Crystal & Symmetry & Case & Functional & Remark & Result \\
\hline
the gas-phase dissociative ionization e⁻ + CoHCl → CoCl + H⁺ + 2 e⁻ & - & - & CCSD(T)//ωB97X-D3(BJ) & not checked against measurements; spin-contaminated & thermodynamic threshold energy at 0 K 16.46 eV \\
HF(a) + O(a) → OH(a) + F(a) on Rh(111) & - & - & optB88-vdW//rev-vdW-DF2 & not checked against measurements & Δ$_{r}$E for separately adsorbed species 0.05 eV \\
SiF$_{3}$* on Si-terminated Mo$_{5}$Si$_{3}$(110) & - & - & RPBE//rev-vdW-DF2 & the same calculation in rev-vdW-DF2 missed its lab check & ΔE$_{f}$ (vs. HF(g), SiH$_{4}$(g), H$_{2}$(g)) -3.69 eV \\
near-interface Si vacancy in Si$_{3}$N$_{4}$/Si(001) & - & 3.8 Å into the Si from interface 2, at a site bonded to 4 Si & DFT-r2SCAN & one site in one model; a nearby site is lower; a lower state of another sort isn't counted; includes a wider rearrangement of the stack; not converged with the cell's size; the same calculation in HSE06 missed its lab check & effective electron correlation energy, U_eff, of the defect in charge state +1 0.18 eV \\
low-density amorphous InGaZnO$_{4}$ (4.75 g/cm³) & - & Ga atom (neighbours O at 1.83, 1.85, 1.85 and 1.85 Å; nearest metal Zn at 2.89 Å), undefected host, quenched structure no. 2 & LAK ΔSCF on r2SCAN geometries & not checked against measurements; a learned potential made the glass & Ga 2p binding energy relative to the average for gallium in the defect-free film -0.13 eV \\
alpha-Al2O3 & R-3c & Ga on Al's site, charge -1, spin 1/2, about C3 symmetry, nucleus: O with 4 Al at 1.82 to 2.03 Å, 4.2 Å from the atom with the most spin, mean of 3 alike & DFT-HSE06 & this charge is never the stable one & isotropic hyperfine parameter a for ¹⁷O -9.89 MHz; A$_{dip}$(¹⁷O) (A∥ = A$_{iso}$ + 2A_dip) -0.65 MHz; Voronoi atomic spin population ρ 0.005 electrons; PAW-sphere s spin population of the atom 0.001 electrons; p-orbital spin population in the atom's PAW sphere 0.002 electrons \\
regular Hf-O bond near the interface of orthorhombic Hf0.5Zr0.5O2(100) on amorphous SiO2 & - & 0.2 Å into the orthorhombic Hf0.5Zr0.5O2 from interface 1, total charge 0, reaction: among the atoms of Hf-O + H2O, a step that breaks Hf-O, O-Si and O-H and forms O-H & DFT-HSE06 & one path at one site in one model; a more direct path may be much lower; not checked against measurements & forward activation energy 0.98 eV; reverse activation energy 0.72 eV \\
gas-phase dissociation HfCp2(NH2)⁺ → HfCp2⁺ + NH2 & - & - & ωB97M-V//ωB97X-D3(BJ) & not checked against measurements & energy of dissociation at 0 K 4.59 eV \\